{"formula": "zinc-blende SiGe", "case": "point defect Geᵢ⁰, 54 atoms per supercell", "xc": "DFT-PBE", "remark": "doubtful", "M_tot per cell [μB]": 0.157, "maximum local spin moment [μB]": 0.015}
{"formula": "WMoS₂Se₂", "sg": "P3m1", "case": "point defect Mo(Se)⁰ (next to 3 Mo), 24-atom supercell at -1.5% (0001) epitaxial strain", "xc": "DFT-PBE", "M_tot per cell [μB]": 2, "maximum local spin moment [μB]": 1.942}
{"formula": "InGa₃Se₂S₂", "sg": "P3m1", "case": "point defect Sb(Se) (site 1 of 2), 1 in every 8 substituted", "xc": "hybrid DFT (HSE06)", "remark": "doubtful", "M_tot per cell [μB]": 0.500, "maximum local spin moment [μB]": 0.144}
{"formula": "fergusonite YNbO₄", "sg": "C2/c", "case": "point defect Zr(Nb), 1 in every 4 substituted", "xc": "DFT (r2SCAN)", "M_tot per cell [μB]": 1, "maximum local spin moment [μB]": 0.226}
{"formula": "CaO", "sg": "I4/mmm", "case": "point defect Na(Ca), +3% biaxial strain in the (001) plane, 1/16 doping", "xc": "hybrid DFT (HSE06)", "remark": "doubtful", "M_tot per cell [μB]": 0.500, "maximum local spin moment [μB]": 0.133}
{"formula": "Mo₄S₅Se₃", "sg": "P3m1", "case": "point defect Mo(Se)⁰ (site 3 of 3), 36 atoms per supercell", "xc": "DFT (LDA)", "remark": "doubtful: the moment doesn't fit the electron count, so bands are partly filled on this k-mesh", "M_tot per cell [μB]": 1.891, "maximum local spin moment [μB]": 1.350}
{"formula": "Mg₃Zn₂O₅", "sg": "R-3m", "case": "point defect v(Mg)⁰ (site 1 of 2), 40 atoms per supercell", "xc": "PBE+D3(BJ)", "remark": "doubtful", "M_tot per cell [μB]": 0.001}
{"formula": "ZrTiP₂Cl₂", "case": "point defect Ga(Ti) in a sheet, 1 in every 6 substituted", "xc": "DFT (LDA)", "M_tot per cell [μB]": 1, "maximum local spin moment [μB]": 0.260}
{"formula": "Sc₂ZnSiO₆", "sg": "P2₁/c", "case": "point defect v(Si)⁰, 40 atoms per supercell", "xc": "DFT-PBEsol", "remark": "doubtful: the moment doesn't fit the electron count, so bands are partly filled on this k-mesh", "M_tot per cell [μB]": 0.834, "maximum local spin moment [μB]": 0.117}
{"formula": "TaNbO₅", "sg": "P2/m", "case": "point defect N(O) (site 6 of 6), 5% N-doped", "xc": "DFT-PBEsol", "remark": "doubtful: the cell isn't fully relaxed", "M_tot per cell [μB]": 1, "maximum local spin moment [μB]": 0.704}
{"formula": "InGa3S4", "sg": "P3m1", "case": "Zn substituting for Ga (site 2 of 3), 1 in 12", "xc": "revPBE+D3(BJ)", "remark": "doubtful", "M_tot per cell [μB]": 0.474, "maximum local spin moment [μB]": 0.029}
{"formula": "HfPtS₂Se₂", "sg": "Pm", "case": "point defect Br(Se) (next to 2 Hf and 1 Pt), 1 in every 8 substituted", "xc": "DFT-PBE", "remark": "doubtful", "M_tot per cell [μB]": 0.333, "maximum local spin moment [μB]": 0.121}
{"formula": "BaPbS₂O₈", "sg": "Pmc2₁", "case": "point defect v(S)⁰ (site 2 of 2), 24 atoms per supercell", "xc": "SCAN", "M_tot per cell [μB]": 2, "maximum local spin moment [μB]": 0.839}
{"formula": "Ba2LaTaO6", "sg": "Pm", "case": "neutral La-on-Ba antisite, 30-atom cell", "xc": "DFT-PBEsol", "M_tot per cell [μB]": 1, "maximum local spin moment [μB]": 0.057}
{"formula": "HfZr₂TiO₈", "sg": "P-42m", "case": "point defect N(O) (3-fold site), 6.25% N-doped", "xc": "DFT-PBE", "M_tot per cell [μB]": 1, "maximum local spin moment [μB]": 0.479}
{"formula": "tetragonal LiH₂N", "case": "point defect v(H)⁰ (site 1 of 2), 32 atoms per supercell", "xc": "DFT-PBEsol", "M_tot per cell [μB]": 1}
{"formula": "FePCl", "sg": "Pmn21", "case": "S substituting for Cl, 25% S", "xc": "DFT-PBE", "M_tot per cell [μB]": 1, "maximum local spin moment [μB]": 0.579}
{"formula": "Cd₂AsI", "sg": "R3m", "case": "point defect v(Cd)⁰ (4-fold site), 28 atoms per supercell", "xc": "DFT-PBEsol", "remark": "doubtful: the moment doesn't fit the electron count, so bands are partly filled on this k-mesh", "M_tot per cell [μB]": 1, "maximum local spin moment [μB]": 0.308}
{"formula": "Mg₃ZnO₄", "sg": "R-3m", "case": "point defect v(Mg)⁰ (site 2 of 2), 32 atoms per supercell", "xc": "DFT (LDA)", "M_tot per cell [μB]": 0.000, "maximum local spin moment [μB]": 0.000}
{"formula": "HfSnGe₂O₈", "sg": "C2", "case": "point defect v(Ge)⁰ (site 1 of 2), 24 atoms per supercell", "xc": "DFT (r2SCAN)", "M_tot per cell [μB]": 4, "maximum local spin moment [μB]": 0.691}
{"formula": "lonsdaleite (C)", "sg": "P6₃/mmc", "case": "point defect Ga(C), 1 in every 72 substituted", "xc": "r2SCAN+D3(BJ)", "remark": "doubtful: the moment doesn't fit the electron count, so bands are partly filled on this k-mesh", "M_tot per cell [μB]": 0.544, "maximum local spin moment [μB]": 0.047}
{"formula": "GeSi₂", "sg": "Cm", "case": "point defect v(Si)⁰ (site 2 of 8), 36 atoms per supercell", "xc": "DFT-PBEsol", "remark": "doubtful", "M_tot per cell [μB]": 0.253, "maximum local spin moment [μB]": 0.033}
{"formula": "β-BiI", "case": "point defect Te(I) (site 2 of 2), 1 in every 12 substituted", "xc": "DFT (LDA)", "remark": "doubtful", "M_tot per cell [μB]": 0.490, "maximum local spin moment [μB]": 0.123}
{"formula": "pyrargyrite (Ag₃SbS₃)", "case": "point defect v(Sb)⁰, 28 atoms per supercell", "xc": "DFT-PBEsol", "remark": "doubtful", "M_tot per cell [μB]": 0.282, "maximum local spin moment [μB]": 0.029}
{"formula": "BaSr₂Ti₃O₉", "sg": "P4/mmm", "case": "point defect Oᵢ⁰, 30 atoms per supercell", "xc": "DFT (r2SCAN)", "M_tot per cell [μB]": 2}
{"formula": "ZrGe₅N₈", "sg": "R-3m", "case": "point defect Nᵢ⁰, 28 atoms per supercell", "xc": "LAK", "M_tot per cell [μB]": 1, "maximum local spin moment [μB]": 0.374}
{"formula": "MgCdSn₂O₆", "sg": "R3", "case": "vanadium incorporated on the Sn sublattice (site 1 of 2), 1 in every 8 substituted", "xc": "DFT (r2SCAN)", "M_tot per cell [μB]": 1, "maximum local spin moment [μB]": 0.786}
{"formula": "Mg4TeSe3", "sg": "P-43m", "case": "Sb substituting for Se, 1 in 12", "xc": "DFT-PBEsol", "M_tot per cell [μB]": 0.998, "maximum local spin moment [μB]": 0.238}
{"formula": "α-cristobalite GeO₂", "sg": "P4₁2₁2", "case": "point defect Al(Ge), 1 in every 8 substituted", "xc": "PBEsol+D3(BJ)", "M_tot per cell [μB]": 0.963, "maximum local spin moment [μB]": 0.180}
{"formula": "La₃Al₃N₂O₆", "sg": "Cm", "case": "point defect v(La)⁰ (next to 1 N and 3 O), 28 atoms per supercell", "xc": "DFT-PBEsol", "M_tot per cell [μB]": 3, "maximum local spin moment [μB]": 0.927}
{"formula": "BN", "sg": "P-6m2", "case": "point defect v(B)⁰ (site 1 of 2), 36 atoms per supercell", "xc": "rev-vdW-DF2", "remark": "doubtful: the moment doesn't fit the electron count, so bands are partly filled on this k-mesh", "M_tot per cell [μB]": 0.775, "maximum local spin moment [μB]": 0.150}
{"formula": "Cd₂SSe", "sg": "R3m", "case": "point defect P(S), 1 in every 7 substituted", "xc": "AM05", "remark": "doubtful: the moment doesn't fit the electron count, so bands are partly filled on this k-mesh", "M_tot per cell [μB]": 0.762, "maximum local spin moment [μB]": 0.101}